First-principles data

BaSrTi2O6 (Pm) (+0.8% biaxial strain in the (100) plane) was studied in GGA-PBEsol (remark: doubtful), where its direction-averaged hole mass mh (harmonic mean) equals 1.178 m_e.
When Ni3Fe (Cu3Au type, Pm-3m) is measured, the ordered moment is 2.97 μB (for Fe, ordered, neutron diffraction). Within r²SCAN, Ni3Fe (R-3m) is found to have a mean density of states in a window of roughly ±0.2 eV centred on EF of 0.916 states/eV per atom, a mean Fermi speed of 3.507 10⁵ m/s, a degree of spin polarisation around EF of -69.80 % and a highest spin magnetic moment among all atomic sites of 2.802 μ_B.